First-principles data

Q: What does PBEsol + Boltzmann transport give for MgAg2Cd [Fm-3m, cubic] (remark: the same calculation in r2SCAN missed its lab check)?
A: The electron-phonon resistivity ρ_e-ph at T = 295 K is 4.43 μΩ-cm, the electron-phonon resistivity ρ_e-ph at T = 373 K is 5.64 μΩ-cm and the electron-phonon resistivity ρ_e-ph at T = 673 K is 10.3 μΩ-cm.

Q: What does ωB97M-V//ωB97X-D3(BJ) give for the gas-phase dissociation BHMeCl⁺ → BHCl⁺ + CH3 (remark: not checked against measurements)?
A: The ΔE of dissociation at 0 K is 1.37 eV.

Q: What does r²SCAN-D4//ωB97X-D3(BJ) give for the reaction Rh(O2CH)3(g) + e⁻ → Rh(O2CH)2⁻(g) + O2CH(g) (remark: not checked against measurements)?
A: The thermochemical threshold at 0 K is 1.27 eV.

Task: estimate the RPBE//rev-vdW-DF2 result for the reaction Rh(CH2CHCH2)(CO)2* → Rh(CO)2* + CH2CHCH2* on Si-terminated MnP-type RhSi(011) (axes b < a < c) (remark: the top lies below the separated reactants or products).
Answer: transition-state energy relative to the adsorbed reactant -0.15 eV and TS energy vs. gas-phase reactant -1.18 eV

Q: What does DFT (PBEsol) give for BAs [F-43m, cubic] (in shear on (111) along [-1-12], other stresses relaxed)?
A: The shear stress based on instantaneous area at a shear strain γ of 21% is 25.6 GPa, the shear stress based on instantaneous area at a shear strain γ of 24.5% is 27.7 GPa and the shear stress based on instantaneous area at a shear strain γ of 28% is 27.1 GPa.

Task: estimate the r²SCAN ΔSCF on HSE06 geometries result for an O atom (bonded to 1 In at 2.08 Å and 2 Hf at 2.08 to 2.21 Å; 1.0 Å into the amorphous HfO2 from the interface) in a stack of a-HfO2/a-InGaZn4O7 stack (remark: atoms' shifts narrowly missed their lab check; one small model of the interface; includes this model's interface dipole).
Answer: O 1s CLS vs. mean BE inside a-InGaZn4O7 -0.81 eV

Q: What does r²SCAN+rVV10 give for TiO2 in the α-PbO2 structure with 5 Ti replaced by Ge in a cell of 8 formula units (one quasi-random cell, stress-free, space group P1) (remark: not checked against measurements; the α-PbO2-type cell's phonons weren't tested)?
A: The smallest unit cell dimension is 4.406 angstrom, the intermediate lattice parameter is 4.813 angstrom, the largest lattice constant is 5.384 angstrom, the V per formula unit is 28.54 Å^3 and the largest deviation of an atom from its ideal position is 0.10 angstrom.

Task: estimate the PBE0-D3(BJ)//ωB97X-D3(BJ) result for free-electron attachment to vapor-phase AlF3(CO) releasing one fluorine atom and leaving AlF2(CO)⁻ as a loosely bound adduct of its fragments (remark: not checked against measurements).
Answer: thermochemical threshold at 0 K 4.98 eV

Q: What does r2SCAN meta-GGA give for an O atom (bonded to 1 In, 1 Ga and 2 Zn; 2.60 Å from the defect) at an O vacancy holding two H (charge +2; as one H on metal and a hydroxyl; the missing O was bonded to 1 Ga and 3 Zn; nearest metals Ga at 1.7 Å, Zn at 2.1 Å, Zn at 2.2 Å, Zn at 2.7 Å and Ga at 3.0 Å) in amorphous In-Ga-Zn oxide (In:Ga:Zn = 1:3:2) (remark: not checked against measurements; a learned potential made the glass; includes a lasting rearrangement of the glass; without the cell's charged background, about 0.2 eV higher per unit of positive charge; with the core hole its sign may differ)?
A: The initial-state O 1s core-level binding energy shift relative to the O average in the defect-free film is 0.24 eV and the defect-induced initial-state shift in the O 1s binding energy of the same atom is 0.38 eV.

Task: estimate the r²SCAN+rVV10//rev-vdW-DF2 result for an adlayer of atomic N on Ni/Si-terminated NiSi(010) (axes b < a < c) (1.16 nm² cell) (remark: not checked against measurements; the surface itself rearranges; the program warned about an electronic state).
Answer: integral formation energy per adsorbate at 15.6 nm⁻², referred to gaseous N2 -0.48 eV

Task: estimate the BEEF-vdW on rev-vdW-DF2 geometries result for an ordered monolayer of the thiol C12H10S (R-SH → RS* + ½ H2, R = biphenyl-4-yl) on Mo(110) (clean surface) (4.77 molecules per nm², 2 per cell) (remark: not checked against measurements).
Answer: energy change per molecule on reaction of the gas with the uncoated surface (negative if energy is released) -2.62 eV and work function of the surface without the monolayer 4.79 eV

Task: estimate the r²SCAN+rVV10 result for methoxo(methyl)bis(methylcyclopentadienyl)hafnium adsorbed on a full inhibitor layer of butylphosphonic acid (bound by BuPO3H2 → PC4H10O3* + ½ H2; 5.7 per nm²), less one molecule per cell, on bare (0001) face of ruthenium (1.57 nm² cell) (remark: not checked against measurements; includes a rearrangement of the surface; the reference layer relaxed to a lower form).
Answer: ΔE_ads for the molecularly adsorbed state (negative = stable) -0.75 eV

Q: What does HSE06 + Boltzmann transport with a constant mean free path give for Mg5In2 [Ibam, orthorhombic] (r2SCAN structure, axes c < a < b) (remark: the same calculation in r2SCAN missed its lab check)?
A: The 295 K Hall concentration (unsigned, from the mean Hall coefficient) is 7.90 ×10²² cm⁻³ and the Hall mobility per nm of mean free path at 295 K is 0.496 cm²/Vs.

Task: estimate the r2SCAN meta-GGA result for polar orthorhombic (Pca21) ZrO2 with Ge on 6.25% of the cation sites, with the dopants filling adjacent cation planes in turn, normal to the polar phase's b axis (stress-free, Zr30Ge2O64 cell, uniform polarization reversal with the polar and spacer layers swapping roles) (remark: not checked against measurements).
Answer: ferroelectric switching barrier 3.0 meV per formula unit, total energy change on polarization reversal with the dopant configuration frozen 0.1 meV per formula unit and spontaneous polarisation along c, taken as half the switched charge 39.2 μC/cm²

Task: estimate the r²SCAN on HSE06 geometries result for a Hf vacancy in hafnon (HfSiO4) (charge -1, spin 1/2, about C1 symmetry, nucleus: Hf with 8 O at 1.97 to 2.36 Å, 2.36 Å from the atom with the most spin) (remark: this charge is never the stable one; the isotropic part lacks core polarization).
Answer: ¹⁷⁷Hf isotropic hyperfine parameter a_iso -12.1 MHz and b(¹⁷⁷Hf) in A∥ = a + 2b -0.49 MHz

Q: What does scalar-relativistic ωB97M-V give for an isolated system of one neutral iodine atom and one neutral lutetium atom (lowest electronic state found, classical scattering by the repulsive part of the potential, by centre-of-mass energy) (remark: not checked against measurements)?
A: The σ_m at 100 eV is 5.87 Å², the σ_m at 300 eV is 3.69 Å², the σ_m at 1000 eV is 2.07 Å² and the σ_m at 3000 eV is 1.16 Å².